Calculated properties

At the HSE06 on r2SCAN geometries level, an In atom (bonded to 5 O at 2.06 to 2.23 Å) in amorphous InGaZnO4 quenched at 270 K/ps (defect-free, quenched sample 5) (remark: such values missed their lab check, which had only other elements; a learned potential made the glass) shows a nuclear quadrupole interaction constant C_Q(¹¹⁵In) of 387 MHz.